Calculated properties

Compound, Symmetry, System, Functional, Remark, Result
Al6 Ir1 Ni2 Ru3, P4mm, "copper replacing nickel (Cu(Ni)) (site 2 of 2), 1/4 substitution", rSCAN, doubtful: it includes the strain energy of another functional's geometry, ΔE_sub 0.76 eV
Rb3NaMg4F12, Im-3m, -, SevenNet-0 (machine-learned potential), -, ΔH_f -3.21 eV atom⁻¹